Compound	Symmetry	Case	Functional	Remark	Result
PdZr2Se6 (palladium zirconium selenide)	C2/m	-	r2SCAN+rVV10	-	E_exf 19.9 meV Å⁻²; exfoliation energy 72 meV per atom; single-layer electronic density of states at the Fermi energy 0.37 per eV per atom; monolayer WF 5.91 eV; monolayer thickness excluding van der Waals radii 4.00 Å
beta-Si3N4	P63/m	C on N's site next to C on Si's site	DFT (r2SCAN)	-	(2+/3+) thermodynamic transition level above the valence band edge -0.69 eV; (1+/2+) thermodynamic transition level above the valence band edge -0.30 eV; (0/1+) thermodynamic transition level above the valence band edge 0.11 eV; (1-/0) thermodynamic transition level above the valence band edge 1.59 eV; (3-/1-) thermodynamic transition level above the valence band edge 4.06 eV
Se7TeZn8	F-43m	F on the Te site	r2SCAN with HSE06 band edges	-	(1-/1+) thermodynamic transition level above the valence band edge 1.76 eV; (1-/1+) thermodynamic transition level below the conduction band edge 0.37 eV
Ba2SrCaSe4	P2/m	(111) surface, ending in Ba2SrCaSe4 over Ba2SrCaSe4, from the bulk band edges	r2SCAN+rVV10	-	valence band maximum below the vacuum level 4.64 eV
hexagonal BN	-	complex formed by Mg on the B site and Mg on the B site	hybrid DFT (HSE06)	the host may rearrange around Mg_B–Mg_B(+1); Mg_B–Mg_B can rearrange into a lower defect	magnetic moment (q = +1) 1 μB
Cu2HgSe2SiTe2	C2	-	r2SCAN+rVV10 with HSE06 band edges	-	p-type doping limit above the VBM -0.21 eV; n-type doping limit (E_CBM − EF) 0.39 eV
Hf2GaN (hafnium gallium nitride)	R-3m	(10-11) facet, terminated by half a layer of Ga, with Hf beneath	DFT (r2SCAN)	-	isotropic part of the surface stress tensor (positive for tension) 1.8 N/m
ZnC2O4	P21/c	Cl on O's site, site 4e at 0.2 0.2 0.82	r2SCAN with HSE06 band edges	-	(0/1+) thermodynamic transition level above the valence band edge 3.10 eV; (0/1+) thermodynamic transition level below the conduction band edge 2.09 eV; (1-/0) thermodynamic transition level above the valence band edge 4.38 eV; (1-/0) thermodynamic transition level below the conduction band edge 0.81 eV
Cd4STe3	Pmm2	Cd-site vacancy, at (0, 0.5, 0.06) on the 1b Wyckoff position	r2SCAN+rVV10 with HSE06 band edges	-	(2-/1-) thermodynamic transition level above the valence band edge 0.64 eV; (2-/1-) thermodynamic transition level below the conduction band edge 0.71 eV
Sr5Al2As6	Pbam	(110) surface, ending in half a plane of Sr over As, from the bulk band edges	r2SCAN+rVV10	-	valence band maximum below the vacuum level 2.72 eV
monoclinic HfO2	P21/c	Ba on Hf's site next to interstitial Li	PBE0	-	metastable (1-/0) thermodynamic transition level above the valence band edge 1.72 eV
rutile-type O2Ru	-	dilute Ga dopant	DFT (r2SCAN)	it replaces Ru; with a chemical potential of -1.38 eV for the replaced atom	heat of solution with respect to the pure elemental solute -2.90 eV